Simulation summary

With RPBE//r2SCAN+rVV10, we obtain for the reaction Si-H* + WF6 → Si-WF5* + HF (ligand exchange on a hydrogen-ended surface) on Si0.5Ge0.5(100)-(2×1):H surface (one H per dimer atom) (1.22 nm² supercell) (remark: not checked against measurements; a higher saddle may lie on the way; one random arrangement of the alloy) an activation energy with respect to the adsorbed reactant of 1.99 eV, a transition-state energy relative to the separated reactants of 2.21 eV, an Ea,rev (from adsorbed products) of 0.55 eV and an overall barrier height, largest energy difference between any state and a later, higher one, counting desorption of 2.21 eV.

Calculations on the reaction Ru(C6H6)(chd) → Ru(C6H6)* + chd (with further changes of bonds; Ru(C6H6)(chd) = (benzene)(1,3-cyclohexadiene)ruthenium) on SiOCH model surface of methylated a-SiO2 (2.8 Si-CH3/nm², 1.4 OH/nm²) (surface cell area 1.45 nm²) with rev-vdW-DF2//r2SCAN+rVV10 (remark: r2SCAN+rVV10 missed its lab check on barriers; a lower path may exist; one patch of a glass that a learned potential made; other bonds change too; the slab may have a lower form) yield an energy barrier with respect to the adsorbed state of 2.02 eV and a transition-state energy relative to the separated reactants of 1.33 eV.